* Al2 Ba1 O6 Sn1 (R32, rhombohedral): vdW-DF (remark: doubtful: it includes the strain energy of another functional's geometry) ΔHf -2.5 eV per atom
* Pt1 Se4 Sn1 (P-3m1, trigonal): PBE+D3(BJ) ΔHf -0.4 eV per atom
* MoWFe2Ga4Ge4 (I-42m): DFT (LDA) ΔHf 0.0 eV per atom
* Al3 As1 P2 (P3m1, trigonal): DFT-PBEsol ΔHf -0.5 eV per atom